InAl3P3Sb (Pmm2) ((001) plane strained biaxially by +3%) was studied in r2SCAN-L, where its calculated smallest direct gap equals 1.202 eV. Within r2SCAN meta-GGA, SrCaPt2Cd (Imm2) is found to have a volume of 23.6 Å³ per atom. Ag4ZnCuAl2 (Cmmm) (lattice fixed to that of Pd4ZnCuAl2) was studied in DFT (PBEsol), where its density of states within about 0.2 eV of the Fermi level equals 0.226 states/eV per atom. As measured, Hf3N2 (R-3m) has a = 3.206, c = 23.26 Å (ε, X-ray powder diffraction). Within r2SCAN meta-GGA, eta-Hf3N2 (R-3m) is found to have a lattice constant a of 3.209 Å, a lattice constant c of 23.31 Å, a density of 13.50 g/cm³ and a mean distance to the nearest neighbour of 2.268 Å. Ca3CuAl3Si2 (P-62m) was studied in DFT (PBEsol), where its density of states within about 0.2 eV of the Fermi level equals 0.261 states/eV per atom, its shear modulus (Hill average) equals 56.30 GPa, its Young's modulus (Hill average) equals 132.6 GPa, its elastic constant C11 equals 131.6 GPa, its elastic constant C12 equals 35.89 GPa and its elastic constant C13 equals 35.44 GPa. GeHgS2 (P-3m1) was studied in PET-OMAD-S (machine-learned potential), where its volume equals 21.6 Å³ per atom. In4Al2AsPSb4 (C2) was studied in SG4, where its volume equals 29.7 Å³ per atom. Within DFT (PBEsol), Ru3Rh2Ag (P3m1) is found to have an elastic constant C33 of 466.0 GPa, an elastic constant C44 of 97.92 GPa, a Drude plasma energy (mean over directions) of 6.902 eV, a Drude plasma energy (in the basal plane) of 7.712 eV, a Drude plasma energy (along c) of 4.894 eV and a resistivity times mean free path, ρλ (mean over directions) of 5.506 10⁻¹⁶ Ω m².